Computed values

r2SCAN+rVV10 predicts that C<sub>10</sub>H<sub>10</sub>AgClN<sub>4</sub>O<sub>4</sub>S in No. 18 has a ⟨V<sub>Bader</sub>⟩(Cl) of 5.7 Å3.